With GW (G0W0 from PBE), we obtain for BeS (F-43m) (on the lattice of BeSe) a theoretical E$_{gap}$ of 4.83 eV. Experimentally, unstrained BeS (F-43m) has a band gap of 5.5 eV.
With vdW-DF-cx, we obtain for monoclinic HfSeTe (P2/m) (+1.2% uniaxial strain along [100]) an average volume per atom of 27.3 Å³/atom.
Calculations on tetragonal FeMnNi (I4mm) (+1.5% biaxial strain in the (001) plane) with revTPSS (remark: doubtful) yield a DOS within ~0.2 eV of E$_{F}$ of 1.098 states/eV per atom, an average v$_{F}$ of 2.775 10⁵ m/s, a degree of spin polarisation around E$_{F}$ of 0.24 % and a maximum site-projected spin moment of 1.721 μB.
Calculations on Ti₂NbHfO₈ (Cmm2) (at p = 10 GPa) with optB88-vdW (remark: doubtful) yield a DOS within ~0.4 eV of E$_{F}$ of 0.345 states/eV per atom and a degree of spin polarisation around E$_{F}$ of 30.08 %.